## near-interface O interstitial in HfSiO₄/Si(001), HfSiO₄ on the lower Si(001) face, interface 2, 0.5 Å into the Si, bonded to 3 Si for q = +2, to 2 Si for q = -2
r²SCAN results
remark: one site in one model; one charge is only metastable; not converged with the cell's size; its depth differs with its charge; the same calculation in HSE06 missed its lab check
thermodynamic transition level ε(+2/+1) relative to the Si valence band maximum: -0.02 eV
thermodynamic transition level ε(+2/0) relative to the Si valence band maximum: -1.30 eV
thermodynamic transition level ε(+1/0) relative to the Si valence band maximum: -2.57 eV

## Si vacancy near the SiO₂/Si(111) interface, 4.7 Å into the Si from interface 2, at a site bonded to 4 Si
TASK results
remark: one site in one model; one charge is only metastable; a nearby site is lower; a lower state of another sort isn't counted; includes a wider rearrangement of the stack; its rebonding leaves an atom further out short of a bond; not converged with the cell's size; the same calculation in HSE06 missed its lab check
thermodynamic transition level ε(+2/+1) relative to the Si valence band maximum: -0.73 eV

## N vacancy near the Si₃N₄-on-Si(001) interface after F addition to the defect, z = 3.7 Å into amorphous Si₃N₄, with z = 0 at interface 1
TASK results
remark: one site in one model; one charge is only metastable; the same calculation in HSE06 missed its lab check
thermodynamic transition level ε(+2/0) relative to the Si valence band maximum: -0.02 eV
thermodynamic transition level ε(+1/0) relative to the Si valence band maximum: -0.89 eV

## near-interfacial oxygen vacancy in the Si₂N₂O/Si(001) system, 1.9 Å from interface 1 in a-Si₂N₂O, coordinated by 2 Si
TASK results
remark: one site in one model; one charge is only metastable; the same calculation in HSE06 missed its lab check
thermodynamic transition level ε(+2/0) relative to the Si valence band maximum: -1.16 eV
thermodynamic transition level ε(+1/0) relative to the Si valence band maximum: -2.46 eV